Formula	Space group	Theory	Enthalpy of mixing ΔH_mix from the P4/nmm end members ZrCuGeAs and ZrCuSiAs [meV per atom]
Zr4Cu4Si3GeAs4	I-42m	r²SCAN	1.327